{"formula": "ordered Hg0.25Zn0.75Se(11-20) slab", "sg": "No. 156", "case": "4.1-Å-thick slab", "xc": "HISS", "calculated smallest valence-to-conduction band gap at the same k-point [eV]": 3.520}
{"formula": "Rh3Sn(1 1 1) slab", "sg": "No. 221", "case": "9.0-Å-thick slab", "xc": "r2SCAN", "surface energy [J m⁻²]": 1.41}
{"formula": "VMoNi12In2", "sg": "I4/mmm", "xc": "r2SCAN", "volume per atom [A^3/atom]": 11.9}
{"formula": "ScAgF4(0 1 0) slab", "sg": "No. 14", "case": "5.2-Å-thick slab", "xc": "HSE06", "calculated smallest valence-to-conduction band gap at the same k-point [eV]": 5.312}
{"formula": "Cu3Si2", "sg": "R-3m", "xc": "vdW-DF-C09", "DOS within ~0.2 eV of EF [states/eV per atom]": 0.248}
{"formula": "LaZn2In", "case": "(001) film, about 8 Å thick (on the ordered crystal's own axes), with Cd for the outermost In", "xc": "LDA", "DOS within ~0.2 eV of EF [states/eV per atom]": 0.741}
{"formula": "HfNbMnCo(1 1 0) slab", "sg": "No. 216", "case": "6.5-Å-thick slab", "xc": "optB88-vdW", "net spin moment [μB/atom]": 0.40}
{"formula": "HfPTe", "sg": "No. 71", "xc": "HSE06", "DOS within ~0.2 eV of EF [states/eV per atom]": 0.067}
{"formula": "ZrWCoSi2", "sg": "I-4m2", "case": "neutral Co vacancy, 25-atom cell", "xc": "PBEsol+DMFT", "largest persistent d-electron local moment in the paramagnet [Bohr magnetons]": 0.544, "maximum instantaneous local moment of a d shell [Bohr magnetons]": 1.507}
{"formula": "K2CdP2O7", "sg": "No. 15", "case": "sulfur-on-oxygen substitution (site 3 of 4), 1 of 14 replaced", "xc": "DSH", "calculated largest gap near EF [eV]": 6.281, "calculated E_LUMO − E_HOMO [eV]": 6.281}
{"formula": "beta-MgMoO4", "sg": "C2/m", "case": "Ge substituting for O (site 2 of 5), 1 in 32", "xc": "r2SCAN", "remark": "doubtful: two programs disagree under PBEsol", "largest on-site spin moment [Bohr magnetons]": 0.434}
{"formula": "Ca2Au4SO7", "sg": "No. 5", "case": "far configuration", "xc": "SevenNet-0 (machine-learned potential)", "energy of the pair relative to the two isolated defects [eV]": 0.211}
{"formula": "Cd2Zn5S5Te2", "sg": "R3m", "case": "Cl substituting for S (site 1 of 5), 1 in 15", "xc": "r2SCAN+D3(BJ)-ATM", "remark": "doubtful", "total magnetic moment per cell [Bohr magnetons]": 0.333, "largest on-site spin moment [Bohr magnetons]": 0.020}
{"formula": "Ba2Au6AgZn", "sg": "No. 12", "xc": "PBEsol", "DOS within ~0.2 eV of EF [states/eV per atom]": 0.363}
{"formula": "Ta4NbPt", "sg": "No. 38", "xc": "MACE-MPA-0 (machine-learned potential)", "volume per atom [A^3/atom]": 17.8}
{"formula": "Mn2Rh3Ge(11-20) slab", "sg": "No. 164", "case": "6.4-Å-thick slab", "xc": "MACE-MPA-0 (machine-learned potential)", "surface energy [J m⁻²]": 1.66}
{"formula": "ZrPtCuAl", "sg": "No. 216", "case": "neutral missing aluminum atom, 32-atom supercell", "xc": "PBEsol", "DOS within ~0.4 eV of EF [states/eV per atom]": 0.478}
{"formula": "CdI2-type hafnium(IV) telluride", "experimental value": "a = 3.95, c = 6.69 Å (1T)", "xc": "r2SCAN+rVV10", "unit cell dimension a [Å]": 3.974, "length of lattice vector c [Å]": 6.760}
{"formula": "CaLaY2Ru", "sg": "P4/mmm", "xc": "r2SCAN+SOC", "DOS within ~0.4 eV of EF [states/eV per atom]": 0.965}
{"formula": "Y2NiIn(1 1 0) slab", "sg": "No. 123", "case": "12.0-Å-thick slab", "xc": "HSE06", "DOS within ~0.2 eV of EF [states/eV per atom]": 0.509}
{"formula": "Y5Ru4Ni", "sg": "P4/mmm", "case": "(110) surface, 7.1 Å film", "xc": "HISS", "remark": "doubtful: it includes the strain energy of another functional's geometry", "surface energy [J m⁻²]": 1.83}
{"formula": "BaRuIrGe2(1 0 0) slab", "sg": "No. 119", "case": "8.5-Å-thick slab", "xc": "r2SCAN", "ionisation energy [eV]": 3.81}
{"formula": "Li2CaAg2P2(10-11) slab", "sg": "No. 166", "case": "10.9-Å-thick slab", "xc": "r2SCAN", "calculated smallest valence-to-conduction band gap at the same k-point [eV]": 0.568}
{"formula": "InGa5Al2N8", "sg": "C222", "case": "neutral Ga-on-Al antisite, 32-atom cell, from the pure elements", "xc": "LDA", "remark": "doubtful: it includes the strain energy of another functional's geometry", "formation energy E_f [eV]": 1.88}
{"formula": "Y3C", "sg": "No. 71", "xc": "r2SCAN", "volume per atom [A^3/atom]": 25.9}
{"formula": "Hf2B3C", "sg": "No. 44", "xc": "mBEEF", "DOS within ~0.4 eV of EF [states/eV per atom]": 0.265}
{"formula": "KHSeO3", "sg": "P-1", "xc": "HSE06", "unit cell dimension a [Å]": 5.157, "unit-cell edge length b [Å]": 5.772, "length of lattice vector c [Å]": 6.768}
{"formula": "SnGe3Se3Te", "sg": "R3m", "case": "Ga substituting for Sn, 1 in 4", "xc": "r2SCAN+SOC", "remark": "doubtful: it includes the strain energy of another functional's geometry", "substitution energy E_sub [eV]": 0.10}
{"formula": "MgVO3", "sg": "No. 63", "case": "calcium-on-magnesium substitution, 1 of 6 replaced", "xc": "PBE0", "calculated largest gap near EF [eV]": 4.678, "calculated E_LUMO − E_HOMO [eV]": 4.678, "total magnetic moment per cell [Bohr magnetons]": 6, "largest on-site spin moment [Bohr magnetons]": 0.795}
{"formula": "ordered Ba0.75Sr0.25", "case": "slab model of the (001) surface, thickness ≈ 14 Å, indexed as {110} in the underlying cubic cell", "xc": "r2SCAN", "DOS within ~0.2 eV of EF [states/eV per atom]": 1.372}
{"formula": "Fe3Co4", "sg": "No. 166", "case": "manganese-on-cobalt substitution (site 2 of 2), 1 of 16 replaced", "xc": "HISS", "DOS within ~0.4 eV of EF [states/eV per atom]": 0.179, "spin polarization P close to the Fermi level [%]": 1.82, "total magnetic moment per cell [Bohr magnetons]": 68.43, "largest on-site spin moment [Bohr magnetons]": 3.916}
{"formula": "ZnV2O6", "sg": "Amm2", "case": "neutral He interstitial, 36-atom cell, from the pure elements", "xc": "TPSS", "remark": "doubtful: it includes the strain energy of another functional's geometry", "formation energy E_f [eV]": 0.16}